Calculated properties

YHf2N3 (P-3m1), -1% strain applied along the [0001] axis by mBEEF => volume 12.1 Å³ per atom
Hg4S3Te (Amm2) by DFT-r2SCAN (remark: without LO-TO splitting) => top optical phonon 260 cm⁻¹
YAgTe2 (P-3m1) by PET-OMAD-S+D3(BJ) (machine-learned potential) => volume 26.0 Å³ per atom
ScBa2TaO6 (Amm2) by DFT-PBEsol => volume 13.8 Å³ per atom
MnGa2In6 (P-62m) by HSE12 => net moment 0.46 μB per atom
TaWSe3Te (P3m1), (0001) biaxial strain, ε = +3% by rev-vdW-DF2 => volume 24.1 Å³ per atom
InGa4AlAs6 (P3m1) by DFT-PBEsol => energy of formation -0.29 eV per atom
MgLa2HfO6 (C2/m) by r2SCAN+D3(BJ)-ATM => static permittivity 31.1
WVTe4 (Amm2) by DFT-HSE06 => largest spin moment on one atom 1.481 μB
TiIr (Pnma) by SOGGA11 (remark: doubtful: it relaxed to a cell whose proportions differ from the given one's by over 8%) => energy of formation -0.86 eV per atom
Mg3ZnO4 (C2/m), at p = 1.5 GPa by HSEsol => calculated smallest direct gap 5.613 eV
Mg2STe (P3m1), -3% uniaxial strain along [0001] by DFT-PBEsol (remark: without LO-TO splitting) => top optical phonon 368 cm⁻¹